First-principles data

## corundum-type V2O3 [R-3c], (0001) surface, 9.6 Å film
WC results
remark: doubtful: it includes the strain energy of another functional's geometry
surface energy: 1.8 J/m^2